We ran DD-PBE0 on HSE06 geometries on a carbon–silicon defect pair (CO–SiHf) in ferroelectric orthorhombic HfO$_2$ (charge -1, spin 1/2, on the O site with 4 Hf at a mean 2.18 Å, about C1 symmetry, nucleus: Hf with 6 O at 2.04 to 2.25 Å and 1 C at 2.32 Å, 2.32 Å from the atom with the most spin) (remark: this charge is never the stable one; the electron may be partly the host's own; the isotropic part lacks core polarization) and found that its A$_{iso}$(¹⁷⁷Hf) is 37.9 MHz and its ¹⁷⁷Hf dipolar HFC A$_{dip}$ (A∥ = A$_{iso}$ + 2A_dip) is 5.66 MHz.